Simulation summary

When a C atom (in C8H18N2W; bonded to N and 3 C; one of 2 alike) of the adsorbed product of the step O-H* + O-W(NtBu)2(NMe2)* → (O)2W(NtBu)2* + HNMe2 (earlier: W(NtBu)2(NMe2)2 binds at O-H and loses NMe2 as HNMe2) on amorphous SiO2 surface with OH at an areal density of 4.1 nm⁻² (at a coverage of 0.69/nm²) is calculated with r²SCAN ΔSCF on r²SCAN+rVV10 geometries (remark: not checked against measurements; one small patch, and a learned potential made the glass; the surface is metastable, as it has a lower form; the product may have lower forms), the core-level C 1s binding-energy shift (relative to C bonded to N and 3 C in gaseous W(NtBu)2(NMe2)2) is 0.04 eV, the initial-state part of the C 1s shift (relative to C bonded to N and 3 C in gaseous W(NtBu)2(NMe2)2) is 0.59 eV and the final-state (screening) part of the C 1s shift (relative to C bonded to N and 3 C in gaseous W(NtBu)2(NMe2)2) is -0.55 eV.